DFT results

Crystal & Space group & System & Functional & Remark & Theoretical smallest direct gap [eV] & lab value \\
\hline
GeO6SnZn2 & R3 & - & HSE06@PBE & - & 3.515 & - \\
AsI3 & R-3 & at 4 GPa & r2SCAN+D3(BJ) & - & 1.998 & - \\
AlAsIn3P3 & Aem2 & - & PBEsol & - & 0.846 & - \\
O6Si2Sn & C222 & at a pressure of 4 GPa & HSE06@PBE & - & 5.134 & - \\
KLaO6Zr2 & Pmm2 & - & PBEsol & - & 3.522 & - \\
PTO & Amm2 & - & HSEsol & - & 3.437 & - \\
AlIn2O6Y & R3 & +1.6% [0001] uniaxial strain & r²SCAN & - & 3.018 & - \\
γ-In2Se3 & P61 & - & PBE & - & 1.091 & band gap = 2.0 eV (γ, approximate) \\
6H-SiC & P63mc & +2.4% biaxial strain in the (11-20) plane & PBE & - & 3.214 & unstrained SiC (3C, F-43m): smallest direct gap = 5.8 eV (X5v-X1c critical point transition, assigned with band calculation, reflectivity) \\
Al2SeTe & - & two-dimensional (2D) nanosheet & HSE06 & - & 2.702 & - \\
Ge3N8Si3 & Imm2 & +0.75% [100] uniaxial strain & PBE0@PBE & - & 3.925 & - \\
Mo4Se7Te & Pm & +4.5% biaxial strain in the (001) plane & GW (G0W0@PBE) & - & 1.172 & - \\
fluorite titanium dioxide & - & - & PBEsol0 & - & 4.062 & TiO2 (anatase, I41/amd): smallest direct gap = 3.5 eV \\
Mo3O12W & Pm & (001) plane strained biaxially by +4.5%, remaining dimensions unchanged & rev-vdW-DF2 & - & 2.635 & - \\
SeTeZn2 & P-4m2 & +2% [110] uniaxial strain & PBE & - & 0.810 & unstrained ZnSe0.5Te0.5 (alloy, F-43m): band gap = 2.12 eV \\
CaO6SrTi2 & Amm2 & - & SCAN & - & 2.887 & - \\
AlSe3Y & R32 & biaxially strained by -2% in the (0001) plane & PBE0@PBE & - & 2.764 & - \\
wurtzite cadmium selenide & - & - & PBEsol & - & 0.578 & band gap = 1.74 eV (300 K) \\
Li3SrAlTe4 & P-43m & - & PBE0 & - & 2.922 & - \\
iron(II) fluoride & P42/mnm & - & PBE & - & 0.631 & - \\
Al2InN4Y & Pmmm & - & PBE & - & 1.221 & - \\
GaInSeTe & R3m & biaxially strained by +1.5% in the (0001) plane & LDA (VWN) & doubtful: the gap is so narrow that the bands may be crossed or inverted & 0.191 & - \\
Br2CuLi & P-4m2 & biaxially strained by -1.5% in the (001) plane & B3PW91 & - & 3.092 & - \\
CdGeLi2O4 & C2/m & - & HSE06@PBE & - & 3.811 & - \\